{"formula": "Au16Al7Ge", "sg": "P4/mmm", "case": "widely separated impurity pair", "xc": "r2SCAN+D3(BJ)", "D(E) averaged from about 0.4 eV below to about 0.4 eV above EF [states/eV per atom]": 0.233, "E(pair) − E(isolated defects) [eV]": 0.026}
{"formula": "YTaN2", "sg": "Pnma", "case": "substitutional La on the Y site, on 1 of 8 sublattice sites", "xc": "r2SCAN+D3(BJ)", "substitution energy E_sub [eV]": 1.16}
{"formula": "MnNb5Ge2", "sg": "P-4m2", "xc": "DFT (PBEsol)", "E_form [eV/atom]": -0.31}
{"formula": "Pd3Se", "sg": "P1", "case": "neutral vacancy on the Se sublattice, 32-atom host supercell, Se-rich regime", "xc": "hybrid DFT (HSE06)", "remark": "doubtful: it includes the strain energy of another functional's geometry", "formation enthalpy [eV]": 2.22}
{"formula": "MgZrAl", "sg": "P-62m", "case": "(10-10) slab, 13.6 Å slab", "xc": "DFT (PBEsol)", "electron work function [eV]": 3.88}
{"formula": "InGa5Al2N8", "sg": "C222", "case": "neutral interstitial In, 32-atom simulation cell", "xc": "DFT (r2SCAN)", "maximum change in position of a host atom [Å]": 1.374}
{"formula": "Pt3Sn", "sg": "P63/mmc", "case": "(10-10) slab, 9.8 Å slab", "xc": "r2SCAN+SOC", "calculated energy band gap [eV]": 0.00}
{"formula": "SrLaAgIn", "sg": "F-43m", "case": "(110) slab, 11.0 Å slab", "xc": "HSEsol+SOC", "electron work function [eV]": 2.99}
{"formula": "Y4InSe2S", "sg": "I4/mmm", "xc": "DFT (PBEsol)", "E_form [eV/atom]": -1.57}
{"formula": "HfZr2TaSe8", "sg": "P2/m", "case": "neutral vacancy on the Zr sublattice (site 2 of 2), 24-atom simulation cell", "xc": "HSE12", "remark": "doubtful: the cell, or its vacuum, may be too small for this result", "D(E) averaged from about 0.4 eV below to about 0.4 eV above EF [states/eV per atom]": 0.245}
{"formula": "CdHg4SSe4", "sg": "Imm2", "case": "(010) slab, 8.6 Å slab", "xc": "DFT (LDA)", "conduction band minimum below the vacuum level [eV]": 4.68}
{"formula": "RhAg8", "sg": "I4/mmm", "case": "(100) slab, 8.5 Å slab", "xc": "vdW-DF2", "remark": "doubtful", "D(E) averaged from about 0.2 eV below to about 0.2 eV above EF [states/eV per atom]": 0.330}
{"formula": "PtGe2", "sg": "Pnnm", "case": "substitutional Zn on the Pt site, on 1 of 8 sublattice sites", "xc": "WC", "D(E) averaged from about 0.4 eV below to about 0.4 eV above EF [states/eV per atom]": 0.317}
{"formula": "Sr2RuRhO6", "sg": "R-3", "xc": "DFT (r2SCAN)", "D(E) averaged from about 0.4 eV below to about 0.4 eV above EF [states/eV per atom]": 0.212, "near-EF spin polarization [%]": -25.64, "largest atomic spin magnetic moment [μB]": 1.824}
{"formula": "Hf3AlN", "sg": "Cmcm", "case": "Ca substituting for Hf (14-fold site), 5.56% Ca", "xc": "HSE12s", "D(E) averaged from about 0.4 eV below to about 0.4 eV above EF [states/eV per atom]": 0.402}
{"formula": "FePt3", "sg": "I4/mmm", "case": "(100) slab, 7.7 Å slab", "xc": "DFT (LDA)", "net spin moment [μB per atom]": 1.01}